rev-vdW-DF2 predicts that the reaction MoF5* → MoF4* + F* on Si-terminated Mo3Si(110) precovered with 5.2 I per nm² (1.35 nm² cell) (remark: this method missed its lab check on clean surfaces' barriers) has an activation energy (E_a) relative to the adsorbed reactant state of 0.54 eV, a transition-state energy relative to the gas-phase reactant of -1.64 eV and a coverage-induced shift of the transition-state energy from its clean-surface value, both relative to the gas phase of 1.04 eV. RPBE//rev-vdW-DF2 gives the reaction Ru(PhEt)(chd)* → Ru(cyclo[C(CHCH3)CHCHCHCHCH])(chd)* + H* on Ru(10-11) (PhEt: ethylbenzene, chd: 1,3-cyclohexadiene) (remark: an adsorbed state has a lower form, perhaps behind a barrier) an activation energy (E_a) relative to the adsorbed reactant state of 0.86 eV. rev-vdW-DF2 predicts that the reaction IrCp(CO)2* → IrCp(CO)* + CO* on Ir(111) (remark: this method missed its lab check; an adsorbate's ring lies on the surface, and has nearly left its metal) has an activation energy (E_a) relative to the adsorbed reactant state of 0.32 eV. r2SCAN+rVV10//rev-vdW-DF2 predicts that HCOOH* dissociation to CHOH* + O* on I/Mo(110) with 5.3 I atoms/nm² (slab area 1.12 × 10⁻¹⁴ cm² per cell) (remark: the same calculation in rev-vdW-DF2 missed its lab check on clean surfaces' barriers) has an activation energy (E_a) relative to the adsorbed reactant state of 0.17 eV, a reverse activation barrier from the separately adsorbed products of 1.23 eV and a coverage-induced shift of the transition-state energy from its clean-surface value, both relative to the gas phase of 0.62 eV. r2SCAN+rVV10//rev-vdW-DF2 predicts that NiF2(ads) → NiF(ads) + F(ads) on NiSi(010) (Ni/Si termination, b < a < c) (remark: the same calculation in rev-vdW-DF2 missed its lab check) has an activation energy (E_a) relative to the adsorbed reactant state of 0.10 eV. RPBE//rev-vdW-DF2 predicts that the reaction Al(acac)* → Al* + acac* on Al/Cu-terminated η2-CuAl(001) (axes b < c < a) (acac: acetylacetonate) (remark: DFT didn't follow the whole path) has an activation energy (E_a) relative to the adsorbed reactant state of 0.54 eV. optB88-vdW//rev-vdW-DF2 predicts that the reaction NH3* → NH2* + H* on Rh(111) precovered with 3.0 PF3 per nm² (1.01 nm² cell) (remark: the same calculation in rev-vdW-DF2 missed its lab check on clean surfaces' barriers) has an activation energy (E_a) relative to the adsorbed reactant state of 1.46 eV, a reverse activation barrier from the separately adsorbed products of 1.18 eV and a coverage-induced shift of the transition-state energy from its clean-surface value, both relative to the gas phase of -0.12 eV. RPBE//rev-vdW-DF2 gives adsorbed AlH(CH3)2 → adsorbed Al(CH3)2 + adsorbed H on Al/Ni-terminated NiAl(110) bearing 3.0 Me-amd ligands per nm² (1.64 nm² cell, Me-amd: N,N'-dimethylacetamidinate) (remark: the reactant is unbound in this method, so this means little; the top lies below the separated reactants or products) an activation energy (E_a) relative to the adsorbed reactant state of -0.01 eV. optB88-vdW//rev-vdW-DF2 gives the loss of one H atom from adsorbed CHCHCC to the Al/Ru-terminated RuAl(110) surface, leaving CCHCC* and H* (remark: the same calculation in rev-vdW-DF2 missed its lab check) an activation energy (E_a) relative to the adsorbed reactant state of 0.84 eV. r2SCAN+rVV10//rev-vdW-DF2 gives iodine loss from adsorbed SiICH3 (SiICH3* → SiCH3* + I*) on the Mo/Si-terminated (110) slab of tetragonal MoSi2 (remark: the same calculation in rev-vdW-DF2 missed its lab check; the saddle has no imaginary mode on a rigid slab) an activation energy (E_a) relative to the adsorbed reactant state of 0.02 eV.